{"formula": "CuSb3(PO4)6", "sg": "R3, no. 146", "xc": "r2SCAN meta-GGA", "P 3p electron count per atom (filled states)": 1.1, "DOS-weighted average of E − E_VBM over occupied P 3p states [eV]": -5.36, "O 2p electron count per atom (filled states)": 5.0, "DOS-weighted average of E − E_VBM over occupied O 2p states [eV]": -3.03}
{"formula": "EuZn2Ge2", "sg": "I4/mmm, no. 139", "xc": "r2SCAN meta-GGA", "Ge 4s electron count per atom (filled states)": 1.5, "occupied Ge 4s band centre relative to E_F [eV]": -9.34, "Ge 4p electron count per atom (filled states)": 3.4, "occupied Ge 4p band centre relative to E_F [eV]": -3.58}
{"formula": "Y3Pt4In4", "sg": "Immm, no. 71", "xc": "r2SCAN meta-GGA", "Y 4d electron count per atom (filled states)": 2.0, "occupied Y 4d band centre relative to E_F [eV]": -2.69, "Pt 5d electron count per atom (filled states)": 9.0, "occupied Pt 5d band centre relative to E_F [eV]": -3.42, "In 5s electron count per atom (filled states)": 1.1, "occupied In 5s band centre relative to E_F [eV]": -6.06}
{"formula": "AgAu8Ge2", "sg": "C2/m", "xc": "r2SCAN meta-GGA", "Ge 4p electron count per atom (filled states)": 2.8, "occupied Ge 4p band centre relative to E_F [eV]": -4.07}
{"formula": "La5V2O12", "sg": "C2, no. 5", "xc": "r2SCAN+U", "O 2p electron count per atom (filled states)": 4.8, "DOS-weighted average of E − E_VBM over occupied O 2p states [eV]": -2.93}
{"formula": "Ca3In3Ga", "sg": "C2/m, no. 12", "xc": "r2SCAN meta-GGA", "In 5s electron count per atom (filled states)": 1.3, "occupied In 5s band centre relative to E_F [eV]": -5.37, "In 5p electron count per atom (filled states)": 2.7, "occupied In 5p band centre relative to E_F [eV]": -1.85, "Ga 4s electron count per atom (filled states)": 1.2, "occupied Ga 4s band centre relative to E_F [eV]": -6.42}
{"formula": "Ca4YAg5", "sg": "P4/mmm", "xc": "r2SCAN meta-GGA", "Y 4d electron count per atom (filled states)": 2.3, "occupied Y 4d band centre relative to E_F [eV]": -1.88, "Ag 4d electron count per atom (filled states)": 9.9, "occupied Ag 4d band centre relative to E_F [eV]": -5.09}
{"formula": "V2Ni4Pt3", "sg": "C2/m, no. 12", "xc": "r2SCAN meta-GGA", "V 3d electron count per atom (filled states)": 3.9, "occupied V 3d band centre relative to E_F [eV]": -2.48, "Ni 3d electron count per atom (filled states)": 8.8, "occupied Ni 3d band centre relative to E_F [eV]": -1.84, "Pt 5d electron count per atom (filled states)": 8.9, "occupied Pt 5d band centre relative to E_F [eV]": -4.23}
{"formula": "KPb", "sg": "I41/acd", "xc": "r2SCAN meta-GGA", "K 3p electron count per atom (filled states)": 6.0, "DOS-weighted average of E − E_VBM over occupied K 3p states [eV]": -15.43, "Pb 6s electron count per atom (filled states)": 1.7, "DOS-weighted average of E − E_VBM over occupied Pb 6s states [eV]": -7.85, "Pb 6p electron count per atom (filled states)": 2.9, "DOS-weighted average of E − E_VBM over occupied Pb 6p states [eV]": -1.27}
{"formula": "xenotime-type lutetium(III) phosphate", "xc": "r2SCAN meta-GGA", "O 2p electron count per atom (filled states)": 5.0, "DOS-weighted average of E − E_VBM over occupied O 2p states [eV]": -2.71}
{"formula": "Au4ICl3", "sg": "Cmm2, no. 35", "xc": "r2SCAN+rVV10", "Au 5d electron count per atom (filled states)": 9.6, "DOS-weighted average of E − E_VBM over occupied Au 5d states [eV]": -3.46, "I 5p electron count per atom (filled states)": 5.1, "DOS-weighted average of E − E_VBM over occupied I 5p states [eV]": -2.97, "Cl 3p electron count per atom (filled states)": 5.4, "DOS-weighted average of E − E_VBM over occupied Cl 3p states [eV]": -4.37}
{"formula": "Sr3AuZn", "sg": "Pmmn, no. 59", "xc": "r2SCAN meta-GGA", "Au 5d electron count per atom (filled states)": 9.9, "occupied Au 5d band centre relative to E_F [eV]": -4.72, "Zn 3d electron count per atom (filled states)": 10, "occupied Zn 3d band centre relative to E_F [eV]": -7.40}